* rhombohedral Na₃H₆VO₇ (space group #146), neutral vacant O site (Va_O) (4-fold site), supercell of 34 atoms: DFT (PBE) calculated widest DOS gap near the Fermi level EF 2.957 eV, calculated energy gap between occupied and unoccupied states 0.934 eV